Simulation summary

LDA run on AlBN2 (Pmc21) finished: calculated minimum vertical band gap = 4.725 eV
PBEsol+D3 run on SiSSe (Cmmm) finished: cell volume per atom = 23 Å³ per atom
PBEsol run on SrPbSn2O6 (Imm2) finished: electron effective mass m* = 0.58 m_e
PBEsol run on Sc2TaAsO8 (Cmmm) finished: cell volume per atom = 11 Å³ per atom
r2SCAN run on Ti6IrBi (Pm-3), +1% biaxial strain in the (001) plane finished: mass density = 8.345 g/cc, ⟨dNN⟩ = 2.526 angstrom, minimum first-shell coordination distance d_min of Ti = 2.386 angstrom, d_max from Ti to its first coordination shell = 2.437 angstrom, (001) out-of-plane strain = -0.761 %
HSE06 run on K2Na2TiTe4 (C222), -2% biaxial strain in the (100) plane finished: cell volume per atom = 41 Å³ per atom
r²SCAN-L run on Ir2ZnGa (P4/mmm) finished: N(E) within ~0.2 eV of EF = 0.218 states/eV per atom, avg. Fermi velocity vF = 9.946 10⁵ m/s
MACE-MPA-0 (machine-learned potential) run on Y2Si2O7 (Fd-3m) finished: lowest optical phonon frequency at Γ (imaginary shown as negative) = 71.81 cm^-1